| crystal | space group | case | method | remark | result |
|---|---|---|---|---|---|
| SrCa$_{2}$YPt | P4/mmm | neutral vacant Ca site (site 2 of 2), 30-atom supercell | r²SCAN | - | mean outward NN displacement Δr around the defect -0.331 Å; displacement d$_{max}$ of the most displaced host atom 1.870 Å |
| ZrTi$_{2}$Nb$_{6}$(010) surface | C2/m | 6.9 Å thick | HSE12s | - | WF 4.61 eV |
| RbNaMgO$_{2}$(001) surface | C2/c | 4.6 Å thick | r2SCAN+D3(BJ) | - | calculated band gap 1.92 eV |
| Cu11Ga3 | Pm | - | OFR2 | - | electronic density of states near the Fermi level (within about 0.4 eV) 0.299 states/eV per atom |
| SnPb3HgSe5 | Cm | - | r²SCAN | doubtful: the cell and its end members may not have kept one structure | enthalpy of mixing ΔH$_{mix}$ from the C2/m end members Sn$_{4}$HgSe$_{5}$ and Pb$_{4}$HgSe$_{5}$ -0.274 meV atom⁻¹ |
| BaPt$_{4}$Al$_{4}$(101) surface | I4/m | 8.2 Å thick | HSE06 | - | calculated band gap 0.00 eV |
| Fe$_{4}$Pt$_{3}$Pd | P4/mmm | - | TASK | - | electronic density of states near the Fermi level (within about 0.4 eV) 0.565 states/eV per atom; spin polarization near E$_{F}$ -58.89 %; largest on-site spin moment 3.322 μB |
| Ba$_{2}$PdGe | - | (11$\bar{2}$0)-cut slab, ~9 Å thick, indexed on the ordered crystal's axes | PBEsol | - | a-axis lattice constant 7.752 Å; b-axis lattice constant 9.017 Å; mean NN distance 2.846 Å; z$_{max}$ − z$_{min}$ of the atomic positions 6.782 Å |
| pyrite-type palladium dinitride | - | - | mBJ | - | calculated energy of the lowest unoccupied state relative to the highest occupied state 0.090 eV |
| YScCuS$_{2}$Te$_{2}$O$_{14}$ | P1 | - | optPBE-vdW | doubtful: it includes the strain energy of another functional's geometry | heat of formation -1.93 eV/atom |
| Hf2Ta2C3 | C2/m | - | PET-OMAD-S (machine-learned potential) | - | mean atomic volume 13.1 A^3/atom |
| La$_{3}$RhSe$_{2}$ | - | (001)-cut slab, ~9 Å thick, indexed on the ordered crystal's axes | BLYP | - | electronic density of states near the Fermi level (within about 0.2 eV) 1.181 states/eV per atom |
| CsUO3Br | P21/m | - | HSE06 | - | calculated band gap 3.61 eV |
| CoCuAl | P21/m | (100) surface, 3.8 Å film | LDA | - | WF 4.36 eV |
| PdNi | C2/m | (001) surface, 4.3 Å film | r²SCAN | - | net magnetic moment μ 0.57 μ_B/atom |
| ZrIrIn$_{5}$ | P4/mmm | neutral vacant Ir site, 28-atom supercell | r²SCAN | - | electronic density of states near the Fermi level (within about 0.4 eV) 0.413 states/eV per atom |